Crystal; Space group; Method; Result
Ta2Ni7; C2/m; EAM (force field); frequency of the lowest Γ-point optical mode (negative values denote imaginary frequencies) 60.20 1/cm
SrCaPd2Al4Si2; C2; HSEsol; near-Fermi-level density of states (DOS, window half-width ≈ 0.2 eV) 0.223 states/eV per atom
ZrMo3; Fm-3m; r²SCAN; theoretical bandgap 0.00 eV
CaAs2O4; I4/mmm; DSH; theoretical bandgap 2.45 eV